Within PET-MAD-S 1.6 (machine-learned potential), rhombohedral Cd5 S1 Se1 Te3 (R3m, no. 160) is found to have a bulk modulus of 42 GPa.
Within CHGNet 0.3.0 (machine-learned potential), orthorhombic Co1 F4 Li1 (Cmmm, no. 65) (remark: not the ground state) is found to have a bulk modulus of 32 GPa.